KNbOBr₄ in C2 by derived from a switching path (energies and Berry phases in r²SCAN+rVV10) -> ideal switching-to-depolarizing field ratio Esw/E_dep (E_dep = P/ε_0) 3.04 %, polar well depth as a percentage of the barrier height 100 %